Calculations on C2Ge4Si5Sn (Pm) (ε_biax = -0.5% in the (001) plane) with DFT (PBEsol) yield a mean in-plane stress, positive in tension of -0.947 GPa. Calculations on CuSbSr (P63/mmc) (ε_biax = +2% in the (0001) plane) with DFT (PBEsol) (remark: doubtful) yield a mean in-plane stress, positive in tension of 2.769 GPa. Calculations on Ti3SiO8 (C2/m) (+2% biaxial strain in the (001) plane, other dimensions held) with DFT (PBEsol) yield a mean in-plane stress, positive in tension of 10.67 GPa. With DFT (PBE), we obtain for MoO9W2 (Cmmm) (ε_biax = +1.5% in the (001) plane) a mean in-plane stress, positive in tension of 6.194 GPa. Calculations on Ba3Nb2O9Sr (P-3m1) ((0001)-plane biaxial strain: +3%, cell clamped out of plane) with DFT (PBE) yield a mean in-plane stress, positive in tension of 6.168 GPa. With DFT (PBEsol), we obtain for H4Pb2CuO4Cl2 (P4mm) (-2% biaxial strain in the (001) plane) a mean in-plane stress, positive in tension of -2.109 GPa. Calculations on GeSeSn2Te2 (P-3m1) (ε_biax = -0.8% in the (0001) plane) with BLYP yield a mean in-plane stress, positive in tension of -0.565 GPa. With DFT (PBEsol), we obtain for CuOSY (Pmm2) ((001)-plane biaxial strain: +2.4%, cell clamped out of plane) (remark: doubtful) a mean in-plane stress, positive in tension of 6.189 GPa. With DFT (PBEsol), we obtain for SiGe (Cm) (+2.4% biaxial strain in the (001) plane) a mean in-plane stress, positive in tension of 3.727 GPa. With DFT-LDA, we obtain for zinc oxide (ZnO) (P4/mmm) ((001)-plane biaxial strain: +2.4%, cell clamped out of plane) (remark: doubtful) a mean in-plane stress, positive in tension of 12.74 GPa. With DFT (PBEsol), we obtain for BaHf2O6Pb (P4/mmm) ((001)-plane biaxial strain: -4.5%, cell clamped out of plane) a mean in-plane stress, positive in tension of -26.47 GPa. With rSCAN, we obtain for TiGeSi2O8 (Immm) (-2% biaxial strain in the (100) plane) (remark: doubtful: the result may have an error that comes from the set-up or the analysis) a mean in-plane stress, positive in tension of -9.989 GPa.